Computed values

Within HSE, a normal Al–O bond near the interface of SiO2 with the polar faces of Al0.25Ga0.75N (0.1 Å into the amorphous SiO2 from interface 1, the metal face, (0001), of Al0.25Ga0.75N against SiO2, total charge 0, reaction: Al-O + H2 → Al-H + H-O) (remark: one path at one site in one model; the reactants have a lower arrangement; not checked against measurements) is found to have an energy barrier from the initial state to the transition state of 0.54 eV and a reaction energy of 0.42 eV.
an In dangling bond (backed by two P and one O) near the interface of HfO2 on In-terminated InP(001) (0.9 Å into the InP from interface 2, the lower cation-terminated (001) face of InP against HfO2, total charge +1, reaction: In-H → bare In + H in a nearby bond) was studied in HISS (remark: one path at one site in one model; an end point may not be fully relaxed; more than one step, with one saddle converged; the path dips below its start; not checked against measurements), where its energy barrier from the initial state to the transition state equals 0.17 eV.
an O vacancy near the interface of SiO2 on Si0.5Ge0.5(001) strained to Si (5.7 Å into the amorphous SiO2 from interface 1, total charge 0, reaction: Si-Si + HF → Si-F + H-Si) was studied in HSE (remark: one path at one site in one model; the reactants have a lower arrangement; not checked against measurements), where its energy barrier from the initial state to the transition state equals 1.31 eV and its reaction energy equals -2.55 eV.
an O dangling bond (backed by one Al and one H) near the interface of amorphous Al2O3 on monolayer WSe2 (0.9 Å into the amorphous Al2O3 from interface 2, total charge 0, reaction: O-H + H′2 → O-H′ + HH′) was studied in HSE06+D3(BJ) (remark: one path at one site in one model; an end point may not be fully relaxed; more than one step, with one saddle converged; not checked against measurements), where its energy barrier from the initial state to the transition state equals 1.67 eV and its E_a,rev equals 1.67 eV.
near-interface Si dangling bond (back bonds: 2 Si, 1 O) in HfSiO4 on Si(001) (0.6 Å into the Si from interface 2, the lower (001) face of Si against HfSiO4, total charge 0, reaction: Si-F + H2O → Si-OH + HF) was studied in RPBE (remark: one path at one site in one model; not checked against measurements), where its energy barrier from the initial state to the transition state equals 1.71 eV, its E_a,rev equals 0.96 eV and its reaction energy equals 0.76 eV.
Within HSE, a regular Al-O bond in the near-interface region of Al2O3 on the As-terminated (001) surface of In0.5Ga0.5As (1.0 Å into the amorphous Al2O3 from interface 1, the upper As-terminated (001) face of In0.5Ga0.5As against Al2O3, total charge 0, reaction: Al-O + HCl → Al-Cl + H-O) (remark: one path at one site in one model; the bonds that change differ from those named; an end point may not be fully relaxed; more than one step, with one saddle converged; the path dips below its start; not checked against measurements) is found to have an energy barrier from the initial state to the transition state of 1.48 eV.
a dangling bond on an N atom bonded to three Ga, near the HfO2–GaN(0001) interface (1.2 Å into the GaN from interface 2, the N face, (000-1), of GaN against HfO2, total charge 0, reaction: N-H → bare N + H on a nearby anion) was studied in r²SCAN (remark: one path at one site in one model; not checked against measurements), where its energy barrier from the initial state to the transition state equals 1.94 eV, its E_a,rev equals 0.43 eV and its reaction energy equals 1.51 eV.
a dangling bond on an N atom bonded to three Ga, near the Al2SiO5–GaN(0001) interface (1.1 Å into the GaN from interface 2, the N face, (000-1), of GaN against Al2SiO5, total charge +1, reaction: among the atoms of N-H + H on an anion, a step that breaks N-H and O-H and forms N-H and O-H) was studied in HSE (remark: one path at one site in one model; a more direct path may be much lower; more than one step, with one saddle converged; the reactants have a lower arrangement; not checked against measurements), where its energy barrier from the initial state to the transition state equals 1.79 eV.
an O vacancy near the interface of HfO2 on Ge(001) (0.4 Å into the amorphous HfO2 from interface 1, the upper (001) face of Ge against HfO2, total charge 0, reaction: the O vacancy + H2 → 2 H on its cations) was studied in r2SCAN+rVV10 (remark: one path at one site in one model; the bonds that change differ from those named; not checked against measurements), where its energy barrier from the initial state to the transition state equals 1.31 eV, its E_a,rev equals 1.79 eV and its reaction energy equals -0.47 eV.
an As dangling bond (backed by two Ga and one As) near the interface of Al2O3 on As-terminated GaAs(001) (1.2 Å into the GaAs from interface 1, the upper As-terminated (001) face of GaAs against Al2O3, total charge 0, reaction: As• + H2O → As-OH + H) was studied in RPBE (remark: one path at one site in one model; the released atom ends up bonded, not free; not checked against measurements), where its energy barrier from the initial state to the transition state equals 0.82 eV, its E_a,rev equals 0.93 eV and its reaction energy equals -0.11 eV.
Within HSE, an O vacancy near the interface of orthorhombic HfO2(100) on amorphous SiO2 (0.3 Å into the orthorhombic HfO2 from interface 2, total charge +1, reaction: H in the O vacancy → the vacancy + H on a nearby anion) (remark: one path at one site in one model; not checked against measurements) is found to have an energy barrier from the initial state to the transition state of 2.20 eV, an E_a,rev of 1.20 eV and a reaction energy of 1.00 eV.
Within r²SCAN, a regular Si-Ge bond near the interface of SiO2 on Ge(001) (0.2 Å into the amorphous SiO2 from interface 2, total charge 0, reaction: Si-Ge + HF → Si-F + H-Ge) (remark: one path at one site in one model; an end point may not be fully relaxed; the path dips below its start; not checked against measurements) is found to have an energy barrier from the initial state to the transition state of 1.31 eV and a reaction energy of -0.45 eV.
dangling bond on a silicon atom with two nitrogen and one oxygen nearest neighbors, in the vicinity of the Si4O5N2/Si(001) interface (4.1 Å into the amorphous Si4O5N2 from interface 1, total charge 0, reaction: Si-H + HCl → Si-Cl + H2) was studied in r²SCAN (remark: one path at one site in one model; not checked against measurements), where its energy barrier from the initial state to the transition state equals 0.63 eV, its E_a,rev equals 0.64 eV and its reaction energy equals -0.01 eV.
Within r²SCAN, a Si dangling bond back-bonded to three Si atoms near the Al2O3/Si(001) interface (0.9 Å into the Si from interface 1, the upper (001) face of Si against Al2O3, total charge 0, reaction: Si-H + NH3 → Si-NH2 + H2) (remark: one path at one site in one model; an end point may not be fully relaxed; more than one step, with one saddle converged; the path dips below its start; not checked against measurements) is found to have an energy barrier from the initial state to the transition state of 0.91 eV.
Within r²SCAN, a near-interfacial O vacancy in the Al2O3/InP(001) heterostructure (In-terminated substrate) (0.1 Å into the amorphous Al2O3 from interface 1, the upper cation-terminated (001) face of InP against Al2O3, total charge 0, reaction: the O vacancy + H2 → 2 H on its cations) (remark: one path at one site in one model; not checked against measurements) is found to have an energy barrier from the initial state to the transition state of 0.90 eV.
Within HISS, a Ge dangling bond with mixed back-bonding (two Si, one Ge) near SiO2-covered relaxed Si0.75Ge0.25(001) (1.4 Å into the Si0.75Ge0.25 from interface 1, total charge +1, reaction: Ge-H + H in a bond of the channel → bare Ge + H2) (remark: one path at one site in one model; the reactants have a lower arrangement; the same calculation in HSE06 missed its lab check) is found to have an energy barrier from the initial state to the transition state of 0.90 eV and a reaction energy of 0.00 eV.
oxygen vacancy (V_O) in the vicinity of the Al2O3/GaN(0001) interface (1.1 Å into the amorphous Al2O3 from interface 1, the Ga face, (0001), of GaN against Al2O3, total charge +2, reaction: H in the O vacancy + H on a nearby anion → the vacancy + H2) was studied in r²SCAN (remark: one path at one site in one model; not checked against measurements), where its energy barrier from the initial state to the transition state equals 0.55 eV, its E_a,rev equals 0.37 eV and its reaction energy equals 0.18 eV.